Simulation summary

Formula  Case  Functional  Nearest-neighbor Fe–Te distance [Å]
single Fe atom on unsupported 1H-phase MoTe$_{2}$ monolayer with one substitutional O at an upper-face Te site  most stable binding configuration  r²SCAN+rVV10  2.55